Task: estimate the PBEsol result for CeAgO (space group P4/nmm).
Answer: net magnetic moment 0.3 μB per atom